Simulation summary

Q: What does SevenNet-0+D3(BJ) (machine-learned potential) give for Bi$_{4}$Sb$_{2}$SeTe$_{8}$ (space group No. 8) (remark: without LO-TO splitting)?
A: The highest Γ-point phonon frequency is 159 1/cm.

Task: estimate the PET-OMAD-S (machine-learned potential) result for a (100)-oriented surface of InLaMg$_{2}$Si (space group No. 107) (thickness t = 8.8 Å).
Answer: surface energy γ 0.9 J/m^2

Task: estimate the HISS result for NiV2F12 (space group P-1) (remark: doubtful).
Answer: CBM effective mass 7.65 m_e

Task: estimate the PET-OMat-S (machine-learned potential) result for Cu7GaAl4 (space group P-1).
Answer: formation energy -0.2 eV per atom